Zn-doped Ge (Fd-3m, 6.8×10²⁰ cm⁻³, 1.56 at.% substitutional Zn) (periodic array of neutral dopants, at the undoped r2SCAN lattice, conduction band edge taken at L) was studied in DFT (r2SCAN) (remark: the same calculation in HSE06 missed its lab check), where its change from spin-orbit coupling in the optical effective mass (undoped host with as many holes in rigid bands) equals 9 %.
Within DFT (r2SCAN), ZnTe (F-43m) with Br on 3.12% of the Te sites (5.6×10²⁰ cm⁻³) (periodic array of neutral dopants, at the undoped r2SCAN+rVV10 lattice) (remark: the same calculation in HSE06 missed its lab check) is found to have a change from spin-orbit coupling in the optical effective mass (undoped host with as many electrons in rigid bands) of 1 %.